Ge2Te3 (space group No. 5), (001) surface plane by r²SCAN+rVV10 -> specific surface energy 0.14 J/m^2